Calculated properties

- ordered In$_{0.5}$Al$_{0.375}$Ga$_{0.125}$P (space group P3m1): PBEsol hole mass (harmonic mean over directions) 0.291 m_e, energy of mixing from InGaP2 and InAlP2 in the P3m1 structure 0.149 meV/atom
- Ge4Si3C (space group P3m1), (11-20) surface, 3.7 Å film: PBEsol electron affinity 4.20 eV